DFT results

According to r2SCAN+rVV10, the reaction Ir(acac)3 → C15H20IrO6* + H* (by C-H scission; Ir(acac)3 = tris(acetylacetonato)iridium) at a full inhibitor layer of (dimethylamino)trimethylsilane (bound by SiMe3(NMe2) → SiC5H14N* + ½ H2; 1.9 per nm²), less one molecule per cell, on clean Ru(0001) (1.57 nm² cell) has a transition-state C–H distance (reacting atoms) of 1.43 Å, a transition-state H–Ru distance (reacting atoms) of 1.72 Å and a transition-state C–Ru distance (reacting atoms) of 2.26 Å.
According to r2SCAN+rVV10, the reaction ZrCp(NMe2)3 → C11H22N3Zr* + H* (by C-H scission; ZrCp(NMe2)3 = (cyclopentadienyl)tris(dimethylamido)zirconium) at a full inhibitor layer of (dimethylamino)trimethylsilane (bound by SiMe3(NMe2) → SiC5H14N* + ½ H2; 2.0 per nm²) on clean W(110) (1.48 nm² cell) has a transition-state C–H distance (reacting atoms) of 1.74 Å, a transition-state H–W distance (reacting atoms) of 1.93 Å and a transition-state C–W distance (reacting atoms) of 2.90 Å.